crystal & symmetry & case & method & calculated VBM–CBM gap [eV] \\
\hline
Cu$_{2}$SSe$_{3}$SiZn & Cm, No. 8 & biaxial ε$_{∥}$ = +0.8%, (001) plane & PBEsol & 0.5 \\
NaScAg2Cl6 & R3 & +1.5% biaxial strain in the (0001) plane, other dimensions held & HSE06 & 4.4 \\
Al$_{2}$NP & P3m1, No. 156 & - & r2SCANh & 0.7 \\
Sn2OFI & Cmme & - & revM11 & 7.0 \\